Computed values

1. silicon carbodiimide nitride (Aea2), interstitial iron atom (Fe_i): HSE06 distance from the Fe atom to its nearest neighbour, N (charge +2) 2.11 Å, distance from the Fe atom to its nearest neighbour, N (charge +1) 1.98 Å, distance from the Fe atom to its nearest neighbour, N (charge 0) 1.88 Å, distance from the Fe atom to its nearest neighbour, C (charge -1) 1.97 Å, distance from the Fe atom to its nearest neighbour, C (charge -2) 1.90 Å, distance from the Fe atom to its nearest neighbour, C (charge -3) 1.82 Å
2. a 6-atom Re cluster on α-cristobalite SiO2(101) with 4.9 single silanols per nm², unreacted with the surface: HSE06+D3(BJ)//r2SCAN+rVV10 (remark: the same calculation in r2SCAN+rVV10 missed its lab check; may include a change of the surface itself; rests on an intact structure that is metastable against reacting with the surface; the program warned about an electronic state) energy of the heaped or upright form less the flat-lying form -4.28 eV
3. diamond cubic Si (Fd-3m), Zn on Si's site next to interstitial Cr, in its lowest form at each charge: HSE06 lowest principal value of the elastic dipole (positive if it expands the crystal) (charge -1, Fermi level at the valence band top) 5.4 eV, middle principal value of the elastic dipole (positive if it expands the crystal) (charge -1, Fermi level at the valence band top) 5.4 eV, highest principal value of the elastic dipole (positive if it expands the crystal) (charge -1, Fermi level at the valence band top) 7.2 eV
4. zinc-blende gallium phosphide (F-43m), tantalum substitutional on gallium (TaGa), q = +2: r2SCAN Bader charge of P (mean over 4 atoms 2.4 Å from the defect's centre) -0.93 e, Bader charge of Ga (mean over 12 atoms 3.9 Å from the defect's centre) 0.80 e
5. surface reaction CHNH_ads → CNH_ads + H_ads on RuAl(110), Al/Ru termination: optB88-vdW//rev-vdW-DF2 (remark: not checked against measurements) reaction energy (each species adsorbed separately) 0.09 eV
6. w-aluminum nitride, complex of a scandium substitutional on aluminum and a sulfur substitutional on nitrogen (ScAl–SN), charge-state-specific ground-state geometry: r2SCAN (remark: not checked against measurements) relaxation volume (charge 0) 20.0 Å³, slope of the formation energy with tensile biaxial strain in the (001) plane (charge 0) -446 meV/%, slope of the formation energy with tensile strain under uniaxial stress along [100] (charge 0, minimum over orientations) -177 meV/%, slope of the formation energy with tensile strain under uniaxial stress along [100] (charge 0, maximum over orientations) -151 meV/%
7. suspended 5-cation-layer-thick membrane cut parallel to the (011) plane of polar orthorhombic HfO2 (Pmn2_1), indexed on a 3.4 × 5.1 × 3.8 Å cell, 1 HF adsorbed on each face per 43 Å² cell, faces labelled by the as-cut polarization: PBEsol on r2SCAN+rVV10 geometries (remark: not checked against measurements; the film left that phase as it relaxed, and what it became depends on the search; sensitive to the arrangement of H) vacuum level at the polarization's positive face minus that at its negative face -0.09 eV
8. amorphous In-Zn oxide (In:Zn = 2:1), Zn atom (bonded to 4 O; 3.78 Å from the defect) (the lower in coupling of 2 such) at an O vacancy (charge +2; the missing O was bonded to 3 In; nearest metals In at 2.0 Å, In at 2.3 Å, Zn at 3.3 Å, In at 3.3 Å and In at 3.6 Å): r2SCAN (remark: such values missed their lab check; a learned potential made the glass; the structure isn't a minimum in HSE06; includes a lasting rearrangement of the glass) quadrupole coupling C_Q of ⁶⁷Zn -25.2 MHz, field-gradient asymmetry η 0.73
9. clean Si0.5Ge0.5(001)-2×1, band of the Si-H stretch of SiH2 bonded to C and Si (2 modes per cell) at the reacting site after the step SiH3CH3(g) → SiH2CH3* + H* (at the two atoms of one dimer (bare Si and bare Si)), 2.5 nm² cell: rev-vdW-DF2 (remark: the product may have lower forms) mean length of the stretching bonds 1.501 Å
10. wurtzite GaN (P63mc), Ca on Ga's site next to Sc on Ga's site, charge -1, atom: Ca with 4 N at 2.22 to 2.24 Å, part of the defect: PBEsol ΔSCF on r2SCAN geometries (remark: such values missed their lab check, which had only other elements) core-level Ca 2p binding-energy shift (relative to Ca on Ga's site at charge -1) 0.04 eV
11. the gas-phase reaction VPhCl3 → VCl3 + Ph: a collision-limit estimate on ωB97M-V//PBE0-D3(BJ) (remark: not checked against measurements; unsure, as CCSD(T) disagrees) log10 of an upper bound on the high-pressure rate constant in s⁻¹ (300 °C) 0.9
12. 6-layer stack of BN in Ab Bc Ca Ab Ca Ab stacking, atomic planes listed from the bottom, A/B/C for anions and a/b/c for cations: rev-vdW-DF2 (remark: not checked against measurements) lattice constant (fixed at the lone layer's) 2.509 Å, electrostatic potential step (vacuum above minus below) 416.7 mV, out-of-plane 2D polarization (positive upward) 3.69 pC/m
13. inward migration of oxygen at the Si/Ti-terminated (210) surface of TiSi, axes b < c < a, the most weakly bound atom of an adsorbed layer of 10.3 O atoms/nm² (10 per cell), with the others left on the surface, from its most stable site up to 2.15 Å deep to that 2.15 to 4.3 Å deep: r2SCAN+rVV10 on rescaled rev-vdW-DF2 geometries (remark: not checked against measurements) overall barrier (without zero-point energy) 3.05 eV
14. transition state of the gas-phase reaction Ru(C2H5)Cp(CO)2 + Si(NH2)(OSiH3)3 → Ru(NHSi(OSiH3)3)Cp(CO)2 + C2H6, singlet path, step 2 of 3; second reactant: a molecular model of an amino group on oxide; surface modeled: silicon oxynitride: ωB97X-D3(BJ) magnitude of the imaginary frequency 68 cm-1, C-N distance (additional bond between the two reactants) 1.42 Å, C-N Mayer bond order (additional bond between the two reactants) 0.77, total Hirshfeld charge on the first reactant's atoms 0.06 e
15. a-InGaZnO (In:Ga:Zn = 2:1:1), O atom (bonded to 2 In, 1 Ga and 1 Zn; 2.77 Å from the defect) at an O vacancy holding one H (charge -1; as H on metal; the missing O was bonded to 1 In, 1 Ga and 1 Zn; nearest metals Ga at 1.5 Å, In at 1.8 Å, Zn at 2.1 Å, In at 3.6 Å and In at 3.6 Å): r2SCAN (remark: such values missed their lab check; a learned potential made the glass; it may ionize in a larger cell; metals trap two of the electrons, and in HSE06 such forms are almost never as stable as charge +1) quadrupole coupling C_Q of ¹⁷O 3.05 MHz, field-gradient asymmetry η 0.80
16. copper dialuminide (I4/mcm), C16 structure, uniaxial tension along [110], all other stress components relaxed: r2SCAN (remark: not checked against measurements; approximate; only a few wavevectors were tested) true stress at the first instability (an elastic one) 6.22 GPa, engineering tensile strain at the first instability 4.7 %